{"compound": "YSc2In2N5", "space_group": "C2/m", "system": "(100) surface, 14.0 Å film", "method": "DFT (PBEsol)", "work function [eV]": 5.1}
{"compound": "C14 YOs₂", "system": "(101̄0) surface, 13.6 Å thin film", "method": "DFT (PBEsol)", "work function [eV]": 3.2}
{"compound": "cubic Na₃Bi", "system": "(110) surface, 8.1 Å thin film", "method": "r2SCAN meta-GGA", "work function [eV]": 3.6}
{"compound": "NbWO₄", "space_group": "Cmmm", "system": "(100) surface, 14.0 Å thin film", "method": "DFT-LDA", "work function [eV]": 5.1}